{"formula": "Mg3O8V2Zn", "sg": "R-3m", "case": "-1.2% [0001] uniaxial strain", "xc": "GGA-PBEsol", "net magnetization [μ_B/atom]": 0.14}
{"formula": "Cr2RhPt", "sg": "Cmmm", "case": "on the lattice of V2RhPt", "xc": "PBEsol+SOC", "average DOS within approximately ±0.2 eV of the Fermi level [states/eV per atom]": 1.212, "highest spin moment of any atom [Bohr magnetons]": 0.570, "maximum absolute m_orb over all atomic sites [Bohr magnetons]": 0.012}
{"formula": "O5PdRaSr2", "sg": "Immm", "case": "+1.6% [010] uniaxial strain", "xc": "GGA-PBEsol", "average volume per atom [A^3/atom]": 15.4}
{"formula": "GaMnSc", "sg": "P4/nmm", "xc": "GGA-PBEsol", "net magnetization [μ_B/atom]": 0.69}
{"formula": "C11H17NO3", "sg": "P1", "case": "-1.5% [001] uniaxial strain", "xc": "rVV10", "unit-cell edge length a [Å]": 5.752, "lattice constant b [Å]": 6.431, "c-axis length [Å]": 8.210, "D_calc [g cm⁻³]": 1.331, "average nearest-neighbor distance ⟨d_NN⟩ [Å]": 1.164, "minimum first-shell distance around H [Å]": 1.080}
{"formula": "Ba6O8Sn", "sg": "Fm-3m", "case": "-3% (001) biaxial strain", "xc": "SCAN0", "calculated band-gap energy [eV]": 3.58}
{"formula": "FePbSn", "sg": "Ima2", "xc": "mBEEF", "net magnetization [μ_B/atom]": 0.73}
{"formula": "BeZn4Se5", "sg": "I-4", "case": "on the lattice of BeCd4Se5", "xc": "HSE", "calculated direct gap E_g,dir [eV]": 1.972, "hole conductivity effective mass (directional harmonic mean) [m_e]": 0.304}